First-principles data

non-crystalline SiO2 with 4.1 surface OH groups per square nanometer, reaction C2H6ClSi* + H2 → C2H7ClSi + H* at a full inhibitor layer of dichlorodimethylsilane (bound by SiMe2Cl2 + H* → SiC2H6Cl* + HCl; 2.8 per nm²), in-plane cell area 1.45 nm², pressure of the gas 10 Pa by transition-state theory on r2SCAN+rVV10 (remark: this method missed its lab check on layers' densities and losses; one patch of a glass that a learned potential made; the loss may only thin the layer; the slab has a lower form) → log10 of the net rate per site in s⁻¹, ignoring competing reactions (150 °C) -27.7, log10 of the net rate per site in s⁻¹, ignoring competing reactions (250 °C) -22.0, log10 of the net rate per site in s⁻¹, ignoring competing reactions (350 °C) -18.1, log10 of the net rate per site in s⁻¹, ignoring competing reactions (450 °C) -15.3
wz-CoO(0001) with 5.7 bridging OH nm⁻², as a model of the native oxide on cobalt, reaction MoO2Cl2 → MoO2Cl* + Cl* at a full inhibitor layer of butanethiol (bound by BuSH + OH* → C4H9S* + H2O; 5.7 per nm²), less one molecule per cell,, in-plane cell area 1.40 nm², pressure of the gas 10 Pa by transition-state theory on optB88-vdW//r2SCAN+rVV10 (remark: not checked against measurements; a product has no bond to the surface, and might desorb; a surface atom is drawn up, over an unknown barrier; from a constrained structure, not a true saddle; the product can fall back, so it assumes a further step that takes 1 s; the top may be a constrained point on the way into the layer; this method nearly closes the oxide's gap; with estimated vibrations) → log10 of the net rate per site in s⁻¹, ignoring competing reactions (250 °C) -2.4, log10 of the net rate per site in s⁻¹, ignoring competing reactions (400 °C) -4.7, log10 of the net rate per site in s⁻¹, ignoring competing reactions (550 °C) -6.2
amorphous Al2O3 with 7.2 OH per nm², reaction O-H* + MoCl5 → O-MoCl4* + HCl at a full inhibitor layer of octylphosphonic acid (bound by OctPO3H2 → OctPO3H2*; 4.5 per nm²), 1.11 nm² cell, gas at 10 Pa by transition-state theory on optB88-vdW//r2SCAN+rVV10 (remark: not checked against measurements; from a constrained structure, not a true saddle; one patch of a glass that a learned potential made; the final products' energy is unknown; the reference layer relaxed to a lower form; the slab has a lower form; with estimated vibrations) → log10 of the net rate per site in s⁻¹, ignoring competing reactions (250 °C) -47.4, log10 of the net rate per site in s⁻¹, ignoring competing reactions (400 °C) -37.4, log10 of the net rate per site in s⁻¹, ignoring competing reactions (550 °C) -31.0
bare Ru(0001), reaction C6H17N2Si* → CH2* + C5H15N2Si* at a full inhibitor layer of bis(dimethylamino)dimethylsilane (bound by SiMe2(NMe2)2 → SiC6H17N2* + ½ H2; 1.9 per nm²), 1.57 nm² cell by transition-state theory on rev-vdW-DF2//r2SCAN+rVV10 (remark: r2SCAN+rVV10 missed its lab check on layers' densities and losses; faster ways of decomposing weren't searched; the product can fall back, so it assumes a further step that takes 1 s; the products may lie far above their lowest places; with estimated vibrations) → log10 of the net rate per site in s⁻¹, ignoring competing reactions (150 °C) 5.5, log10 of the net rate per site in s⁻¹, ignoring competing reactions (250 °C) 4.3, log10 of the net rate per site in s⁻¹, ignoring competing reactions (350 °C) 3.5, log10 of the net rate per site in s⁻¹, ignoring competing reactions (450 °C) 2.9
clean (111) facet of Cu, reaction HfCl4 → HfCl3* + Cl* at a full inhibitor layer of 1,3-diisopropylimidazol-2-ylidene (bound by IiPr → IiPr*; 1.3 per nm²), in-plane cell area 1.48 nm², pressure of the gas 10 Pa by transition-state theory on optB88-vdW//r2SCAN+rVV10 (remark: not checked against measurements; from a constrained structure, not a true saddle; the product can fall back, so it assumes a further step that takes 1 s; the top may be a constrained point on the way into the layer; with estimated vibrations) → log10 of the net rate per site in s⁻¹, ignoring competing reactions (150 °C) -3.6, log10 of the net rate per site in s⁻¹, ignoring competing reactions (250 °C) -5.3, log10 of the net rate per site in s⁻¹, ignoring competing reactions (350 °C) -6.3
amorphous WO3 with 4.1 OH per nm² (a model of tungsten's native oxide), carrying the product of MoF6 → MoF5* + F*, reaction MoF5* + H2 → MoHF4* + HF, in-plane cell area 1.46 nm², pressure of the gas 10 Pa by transition-state theory on ωB97M-V//r2SCAN+rVV10 (remark: not checked against measurements; a higher saddle may lie on the way; an unconfirmed saddle; one patch of a glass that a learned potential made; the precursor's own reaction is doubtful) → log10 of the net rate per site in s⁻¹, ignoring competing reactions (150 °C) -17.5, log10 of the net rate per site in s⁻¹, ignoring competing reactions (250 °C) -13.7, log10 of the net rate per site in s⁻¹, ignoring competing reactions (350 °C) -11.2, log10 of the net rate per site in s⁻¹, ignoring competing reactions (450 °C) -9.3
pristine TiN(100), reaction Ru(cymene)(chd) → Ru(chd)* + cymene* (Ru(cymene)(chd) = (1,3-cyclohexadiene)(p-cymene)ruthenium) at a full inhibitor layer of aniline (bound by aniline → C6H6N* + ½ H2; 4.5 per nm²), less one molecule per cell,, in-plane cell area 1.78 nm², pressure of the gas 10 Pa by transition-state theory on rev-vdW-DF2//r2SCAN+rVV10 (remark: not checked against measurements; from a constrained structure, not a true saddle; its electronic state is in doubt; the final products' energy is unknown; the inhibitors move aside, over an unknown barrier; with estimated vibrations) → log10 of the net rate per site in s⁻¹, ignoring competing reactions (150 °C) -59.8, log10 of the net rate per site in s⁻¹, ignoring competing reactions (250 °C) -48.8, log10 of the net rate per site in s⁻¹, ignoring competing reactions (350 °C) -41.4
CoSi2(111) (bare, Si-Co-Si termination), reaction [C6H5N]H* + HfCl4 → [C6H5N]HfCl3* + HCl at a full inhibitor layer of aniline (bound by aniline → C6H6N* + H*; 3.6 per nm²), in-plane cell area 1.10 nm², pressure of the gas 10 Pa by transition-state theory on rev-vdW-DF2//r2SCAN+rVV10 (remark: not checked against measurements; from a constrained structure, not a true saddle; other bonds change too; the true top may be higher; with estimated vibrations) → log10 of the net rate per site in s⁻¹, ignoring competing reactions (150 °C) -14.0, log10 of the net rate per site in s⁻¹, ignoring competing reactions (250 °C) -11.3, log10 of the net rate per site in s⁻¹, ignoring competing reactions (350 °C) -9.5
amorphous Si3N4 surface with 4.3 NH2 nm⁻² and 4.3 NH nm⁻², reaction N-H* + Ni(dmap)2 → N-Ni(dmap)* + Hdmap (Ni(dmap)2 = bis(1-dimethylamino-2-propoxo)nickel), in-plane cell area 2.33 nm², pressure of the gas 10 Pa by transition-state theory on optB88-vdW//r2SCAN+rVV10 (remark: r2SCAN+rVV10 missed its lab check on sticking probabilities; a lower, reacted state exists; a structure isn't fully relaxed; an upper limit; its edge-sharing tetrahedra may be unusually reactive; its electronic state is in doubt; one patch of a glass that a learned potential made; the slab has a lower form) → log10 of the net rate per site in s⁻¹, ignoring competing reactions (150 °C) -1.9, log10 of the net rate per site in s⁻¹, ignoring competing reactions (250 °C) -0.1, log10 of the net rate per site in s⁻¹, ignoring competing reactions (350 °C) 0.0, log10 of the net rate per site in s⁻¹, ignoring competing reactions (450 °C) -0.1
clean (110) facet of W, reaction HfCp(NMe2)3 → Hf(C5H5)(NMe2)2* + NMe2* (HfCp(NMe2)3 = (cyclopentadienyl)tris(dimethylamido)hafnium) at a full inhibitor layer of butyltrihydroxysilane (bound by Si(nBu)(OH)3 → SiC4H11O3* + ½ H2; 5.4 per nm²), less one molecule per cell,, in-plane cell area 1.48 nm², pressure of the gas 10 Pa by transition-state theory on rev-vdW-DF2//r2SCAN+rVV10 (remark: not checked against measurements; from a constrained structure, not a true saddle; the final products' energy is unknown; the reference layer relaxed to a lower form; with estimated vibrations) → log10 of the net rate per site in s⁻¹, ignoring competing reactions (150 °C) -107.0, log10 of the net rate per site in s⁻¹, ignoring competing reactions (250 °C) -87.9, log10 of the net rate per site in s⁻¹, ignoring competing reactions (350 °C) -74.9
Cu2O(100) with 5.6 bridging OH per 100 Å² (model for the native oxide on copper), reaction O-[C4H12NSi]* + HfCl4 → O-HfCl3* + [C4H12NSi]Cl at a full inhibitor layer of bis(dimethylamino)dimethylsilane (bound by SiMe2(NMe2)2 + H* → SiC4H12N* + C2H7N; 1.4 per nm²), less one molecule per cell,, in-plane cell area 1.43 nm², pressure of the gas 10 Pa by transition-state theory on rev-vdW-DF2//r2SCAN+rVV10 (remark: not checked against measurements; with estimated vibrations) → log10 of the net rate per site in s⁻¹, ignoring competing reactions (150 °C) -10.3, log10 of the net rate per site in s⁻¹, ignoring competing reactions (250 °C) -6.0
model Ru native oxide: disordered RuO2 overlayer on Ru(0001), 3.8 OH per nm², reaction O-H* + Hf(NEtMe)4 → O-Hf(NEtMe)3* + HNEtMe (Hf(NEtMe)4 = tetrakis(ethylmethylamido)hafnium), in-plane cell area 1.57 nm², pressure of the gas 10 Pa by transition-state theory on r2SCAN+rVV10 (remark: this method missed its lab check on sticking probabilities; a by-product's leaving isn't counted; a lower path may exist; a lower, reacted state exists; a structure isn't fully relaxed; assumes that the by-product leaves before the product settles; includes a change of the surface's moments; includes a rearrangement of the surface; its electronic state is in doubt; one patch of a glass that a learned potential made; the product can fall back, so it assumes a further step that takes 1 s; with estimated vibrations) → log10 of the net rate per site in s⁻¹, ignoring competing reactions (150 °C) 2.5, log10 of the net rate per site in s⁻¹, ignoring competing reactions (250 °C) 2.5, log10 of the net rate per site in s⁻¹, ignoring competing reactions (350 °C) 3.8, log10 of the net rate per site in s⁻¹, ignoring competing reactions (450 °C) 4.0
clean (111) facet of Rh, reaction Ru(EtCp)2 → Ru(EtCp)* + EtCp* (Ru(EtCp)2 = bis(ethylcyclopentadienyl)ruthenium), in-plane cell area 0.99 nm², pressure of the gas 10 Pa by transition-state theory on rev-vdW-DF2//r2SCAN+rVV10 (remark: this method missed its lab check on sticking probabilities; a higher saddle may lie on the way; crowded by its periodic images; its electronic state is in doubt; r2SCAN+rVV10's magnetism here may be an artefact; the adsorbed molecule has a nearly broken bond) → log10 of the net rate per site in s⁻¹, ignoring competing reactions (150 °C) 4.2, log10 of the net rate per site in s⁻¹, ignoring competing reactions (250 °C) 4.1, log10 of the net rate per site in s⁻¹, ignoring competing reactions (350 °C) 4.1, log10 of the net rate per site in s⁻¹, ignoring competing reactions (450 °C) 4.0
amorphous MoO3 with 4.1 OH per nm² (a model of molybdenum's native oxide), carrying the product of O-H* + Ru(EtCp)2 → O-Ru(EtCp)* + EtCpH, reaction Ru(EtCp)* + H2 → RuH(EtCp)* + H* (with that H on an atom that held the fragment), in-plane cell area 1.46 nm², pressure of the gas 10 Pa by transition-state theory on HSE06-D3(BJ)//r2SCAN+rVV10 (remark: not checked against measurements; from a constrained structure, not a true saddle; its electronic state is in doubt; one patch of a glass that a learned potential made; the product can fall back, so it assumes a further step that takes 1 s; the reference surface relaxed to a lower form; with estimated vibrations) → log10 of the net rate per site in s⁻¹, ignoring competing reactions (150 °C) -5.0, log10 of the net rate per site in s⁻¹, ignoring competing reactions (250 °C) -5.5, log10 of the net rate per site in s⁻¹, ignoring competing reactions (350 °C) -6.2, log10 of the net rate per site in s⁻¹, ignoring competing reactions (450 °C) -6.8
Ge(100)-2×1:H, with a single H on every dimer atom, reaction Ge-H* + Hf(NMe2)4 → Ge-NMe2* + HfH(NMe2)3 (Hf(NMe2)4 = tetrakis(dimethylamido)hafnium), in-plane cell area 1.28 nm², pressure of the gas 10 Pa by transition-state theory on optB88-vdW//r2SCAN+rVV10 (remark: r2SCAN+rVV10 missed its lab check on sticking probabilities; a lower path may exist; with estimated vibrations) → log10 of the net rate per site in s⁻¹, ignoring competing reactions (150 °C) -6.2, log10 of the net rate per site in s⁻¹, ignoring competing reactions (250 °C) -5.0, log10 of the net rate per site in s⁻¹, ignoring competing reactions (350 °C) -4.4, log10 of the net rate per site in s⁻¹, ignoring competing reactions (450 °C) -4.1
amorphous HfO2 with 6.7 OH per nm², reaction O-H* + Y(MeCp)3 → O-Y(MeCp)2* + MeCpH (Y(MeCp)3 = tris(methylcyclopentadienyl)yttrium) at a full inhibitor layer of aniline (bound by aniline + OH* → C6H6N* + H2O; 4.2 per nm²), 1.19 nm² cell, gas at 10 Pa by transition-state theory on r2SCAN+rVV10 (remark: not checked against measurements; a surface atom is drawn up, over an unknown barrier; from a constrained structure, not a true saddle; one patch of a glass that a learned potential made; the final products' energy is unknown; with estimated vibrations) → log10 of the net rate per site in s⁻¹, ignoring competing reactions (150 °C) -32.7, log10 of the net rate per site in s⁻¹, ignoring competing reactions (250 °C) -27.1, log10 of the net rate per site in s⁻¹, ignoring competing reactions (350 °C) -23.2
bare C54-phase TiSi2(001), reaction C5H7O2* + H2O → Hacac + OH* at a full inhibitor layer of acetylacetone (enol) (bound by Hacac → C5H7O2* + H*; 2.6 per nm²), in-plane cell area 1.57 nm², pressure of the gas 10 Pa by transition-state theory on rev-vdW-DF2//r2SCAN+rVV10 (remark: r2SCAN+rVV10 missed its lab check on layers' densities and losses; a structure isn't fully relaxed; includes a rearrangement of the surface; the slab has a lower form) → log10 of the net rate per site in s⁻¹, ignoring competing reactions (150 °C) -8.6, log10 of the net rate per site in s⁻¹, ignoring competing reactions (250 °C) -5.7, log10 of the net rate per site in s⁻¹, ignoring competing reactions (350 °C) -3.7, log10 of the net rate per site in s⁻¹, ignoring competing reactions (450 °C) -2.3
Si(100)-(2×1):OH,H (one pair per dimer, OH confined to one side of the dimer row), reaction O-H* + Ru(dmbd)(CO)3 → O-Ru(CO)3(dmbd·H)* (Ru(dmbd)(CO)3 = tricarbonyl(2,3-dimethylbutadiene)ruthenium), in-plane cell area 1.18 nm², pressure of the gas 10 Pa by transition-state theory on r2SCAN+rVV10 (remark: this method missed its lab check on sticking probabilities; the product can fall back, so it assumes a further step that takes 1 s; the saddle may be that of another motion) → log10 of the net rate per site in s⁻¹, ignoring competing reactions (150 °C) -10.9, log10 of the net rate per site in s⁻¹, ignoring competing reactions (250 °C) -11.7, log10 of the net rate per site in s⁻¹, ignoring competing reactions (350 °C) -12.3, log10 of the net rate per site in s⁻¹, ignoring competing reactions (450 °C) -12.7
amorphous TiO2 with an OH density of 4.1 per nm², holding the product of O-H* + MoOCl4 → O-MoOCl3* + HCl, reaction MoOCl3* + H2 → MoHOCl2* + HCl, in-plane cell area 1.46 nm², pressure of the gas 10 Pa by transition-state theory on HSE06-D3(BJ)//r2SCAN+rVV10 (remark: not checked against measurements; an unconfirmed saddle; one patch of a glass that a learned potential made; with estimated vibrations) → log10 of the net rate per site in s⁻¹, ignoring competing reactions (150 °C) -4.6, log10 of the net rate per site in s⁻¹, ignoring competing reactions (250 °C) -2.8, log10 of the net rate per site in s⁻¹, ignoring competing reactions (350 °C) -1.6, log10 of the net rate per site in s⁻¹, ignoring competing reactions (450 °C) -0.8
Si0.5Ge0.5(100)-(2×1), with one Cl on each dimer atom, reaction PH2(tBu) → PH(tBu)* + H* (PH2(tBu) = (tert-butyl)phosphine), 1.22 nm² cell, gas at 10 Pa by transition-state theory on r2SCAN+rVV10 (remark: this method missed its lab check on sticking probabilities; a lower, reacted state exists; one random arrangement of the alloy; the product can fall back, so it assumes a further step that takes 1 s; with estimated vibrations) → log10 of the net rate per site in s⁻¹, ignoring competing reactions (150 °C) -17.1, log10 of the net rate per site in s⁻¹, ignoring competing reactions (250 °C) -16.3, log10 of the net rate per site in s⁻¹, ignoring competing reactions (350 °C) -15.8, log10 of the net rate per site in s⁻¹, ignoring competing reactions (450 °C) -15.4
pristine TiC(100), reaction RuCp2 → C10H9Ru* + H* (by C-H scission; RuCp2 = bis(cyclopentadienyl)ruthenium), in-plane cell area 1.21 nm², pressure of the gas 10 Pa by transition-state theory on optB88-vdW//r2SCAN+rVV10 (remark: r2SCAN+rVV10 missed its lab check on sticking probabilities; the product can fall back, so it assumes a further step that takes 1 s) → log10 of the net rate per site in s⁻¹, ignoring competing reactions (150 °C) -2.5, log10 of the net rate per site in s⁻¹, ignoring competing reactions (250 °C) -2.0, log10 of the net rate per site in s⁻¹, ignoring competing reactions (350 °C) -2.8, log10 of the net rate per site in s⁻¹, ignoring competing reactions (450 °C) -4.2
clean (110) facet of Mo, reaction Ta(NtBu)(NMe2)3 → Ta(NtBu)(NMe2)2* + NMe2* (Ta(NtBu)(NMe2)3 = (tert-butylimido)tris(dimethylamido)tantalum) at a full inhibitor layer of aniline (bound by aniline → C6H6N* + ½ H2; 2.6 per nm²), less one molecule per cell,, in-plane cell area 1.54 nm², pressure of the gas 10 Pa by transition-state theory on r2SCAN+rVV10 (remark: not checked against measurements; from a constrained structure, not a true saddle; its electronic state is in doubt; the product can fall back, so it assumes a further step that takes 1 s; with estimated vibrations) → log10 of the net rate per site in s⁻¹, ignoring competing reactions (150 °C) -0.2, log10 of the net rate per site in s⁻¹, ignoring competing reactions (250 °C) -3.7, log10 of the net rate per site in s⁻¹, ignoring competing reactions (350 °C) -6.1
clean (0001) facet of Co, reaction Ru(tmm)(CO)3 → Ru(tmm)(CO)2* + CO* (Ru(tmm)(CO)3 = tricarbonyl(trimethylenemethane)ruthenium) at a full inhibitor layer of ethanol (bound by EtOH → C2H5O* + ½ H2; 5.4 per nm²), less one molecule per cell,, in-plane cell area 1.47 nm², pressure of the gas 10 Pa by transition-state theory on rev-vdW-DF2//r2SCAN+rVV10 (remark: not checked against measurements; from a constrained structure, not a true saddle; the product can fall back, so it assumes a further step that takes 1 s; the reference layer relaxed to a lower form; the top may be a constrained point on the way into the layer; with estimated vibrations) → log10 of the net rate per site in s⁻¹, ignoring competing reactions (150 °C) -11.1